Compound & Symmetry & Case & Functional & Result \\
\hline
Co & Fm-3m & neutral Co vacancy, 27-atom cell & DFT (PBE) & electronic DOS in a window of about ±0.4 eV centered on the Fermi energy 1.157 states/eV per atom; spin polarization P close to the Fermi level -59.85 %; net spin magnetisation per cell 41.59 Bohr magnetons; maximum local spin moment 1.677 Bohr magnetons \\
ZnSiAs$_2$ & R3m, #160 & substitutional Ga impurity at the Zn site (Ga$_{Zn}$), 1-in-7 replacement & DFT (PBE) & electronic DOS in a window of about ±0.4 eV centered on the Fermi energy 0.175 states/eV per atom \\
ReO3 & R-3m & - & r2SCAN meta-GGA & electronic DOS in a window of about ±0.4 eV centered on the Fermi energy 0.216 states/eV per atom \\
Pt$_2$Cu$_2$Te$_3$S & I4/mmm, #139 & - & DFT (PBE) & electronic DOS in a window of about ±0.4 eV centered on the Fermi energy 0.538 states/eV per atom \\
cubic Laves phase SrPd2 & Fd-3m & Co substituting for Pd, 1 in 16 & DFT (PBEsol) & electronic DOS in a window of about ±0.4 eV centered on the Fermi energy 0.582 states/eV per atom \\
Ta$_4$CN & P-3m1, #164 & neutral antisite C on the N sublattice (C$_{N}$), 24-atom host supercell & WC & electronic DOS in a window of about ±0.4 eV centered on the Fermi energy 0.330 states/eV per atom \\
PtNiGeSi & Pmn21 & - & DFT (PBEsol) & electronic DOS in a window of about ±0.4 eV centered on the Fermi energy 0.294 states/eV per atom \\
niobium tungsten molybdenum selenide Nb$_2$WMoSe$_8$ & Pmm2, #25 & - & r2SCAN+rVV10 & electronic DOS in a window of about ±0.4 eV centered on the Fermi energy 0.486 states/eV per atom \\
cobalt nickel silicide CoNi$_3$Si$_8$ & Cmmm, #65 & substitutional Ge impurity at the Si site (Ge$_{Si}$) (next to 2 Co, 2 Ni and 6 Si), 1-in-16 replacement & DFT-LDA & electronic DOS in a window of about ±0.4 eV centered on the Fermi energy 0.209 states/eV per atom \\
gallium vanadium carbide (GaVC2) & P3m1, No. 156 & point defect Hg_Ga (4-fold site), 1 in every 8 substituted & r2SCAN meta-GGA & electronic DOS in a window of about ±0.4 eV centered on the Fermi energy 0.341 states/eV per atom \\
TaNbAs2P2 & Cm & - & DFT-LDA & electronic DOS in a window of about ±0.4 eV centered on the Fermi energy 0.134 states/eV per atom \\
intermetallic NbRh & P4/mmm, #123 & substitutional Mo impurity at the Nb site (Mo$_{Nb}$), 1-in-16 replacement & r2SCAN meta-GGA & electronic DOS in a window of about ±0.4 eV centered on the Fermi energy 0.784 states/eV per atom \\